With r²SCAN+rVV10, we obtain for Li2SiF6 in No. 150 an average electron effective mass of 0.66 m0.
With HSE06 with spin-orbit coupling where it matters, over all directions, we obtain for weberite-type Ho3TaO7 (remark: without spin-orbit coupling) an average electron effective mass of 1.50 m0.
With HSE06 with spin-orbit coupling where it matters, over all directions, we obtain for SrTeO3 in No. 11 an average electron effective mass of 1.62 m0.
With HSE06 with spin-orbit coupling where it matters, over all directions, we obtain for Ba2In2O5 in Ima2 an average electron effective mass of 0.29 m0.
With r²SCAN+rVV10, without spin-orbit coupling, over all directions, we obtain for thallium cadmium iodide (TlCdI3) in No. 62 an average electron effective mass of 0.57 m0.
Calculations on calcium dysprosium ruthenium oxide (Ca2DyRuO6) in No. 12 with r²SCAN+rVV10 yield an average electron effective mass of 0.97 m0.
With r²SCAN+rVV10, we obtain for Sc2Ti2O7 in C2/m an average electron effective mass of 4.39 m0.
With r²SCAN, we obtain for SrSeO3 in No. 11 an average electron effective mass of 1.82 m0.
Calculations on Ba2Sn3O8 in C2/m with r²SCAN, without spin-orbit coupling, over all directions yield an average electron effective mass of 0.39 m0.
With HSE06 with spin-orbit coupling where it matters, over all directions, we obtain for GaSb3O6 in No. 36 an average electron effective mass of 1.22 m0.
Calculations on ordered Ba0.5Sr0.5TiO3 in No. 123 with HSE06 with spin-orbit coupling where it matters, over all directions yield an average electron effective mass of 0.70 m0.
Calculations on scheelite-type SrMoO4 in No. 88 with HSE06 with spin-orbit coupling where it matters, over all directions yield an average electron effective mass of 2.58 m0.